crystal, symmetry, system, functional, average volume per atom [Å³/atom]
TmFe2SiC, Cmcm, -, DFT (PBE), 13
tantalum niobium vanadium oxide TaNb2VO10, Amm2, -, PET-OMat-S (machine-learned potential), 17
CoRh2O4 (cobalt rhodite), Fd-3m, +2% biaxial strain in the (001) plane, MACE-MPA-0 (machine-learned potential), 12
TiW6 intermetallic, Fmmm, +1.2% biaxial strain in the (001) plane, DFT (PBEsol), 16